DFT results

Calculations on a (116)-oriented Mg3Ag7In2 surface [No. 139] with DFT (r2SCAN) yield a surface energy of 0.86 J/m2.
Calculations on a (001)-oriented Mn11Pb8 surface [No. 62] with DFT (r2SCAN) yield a surface energy of 0.68 J/m2.